Within DFT (PBEsol), Li$_{2}$ZnMo$_{2}$N$_{4}$ (P6$_{3}$mc, #186) is found to have an E$_{form}$ of -0.62 eV/atom.

HgTaO3 (P-31m) was studied in a calculation of effective masses (r2SCAN on HSE06's structure, without spin-orbit coupling), where its m$_{h}$* along the lightest direction equals 0.29 m₀, its hole effective mass in the heaviest direction equals 2.82 m₀, its splitting between the top two valence bands at the VBM equals 1.06 eV, its smallest vertical gap to the next band up among states near the conduction band edge equals 1.37 eV and its closest approach in energy of the top valence band to the next lower band around the VBM equals 0.98 eV.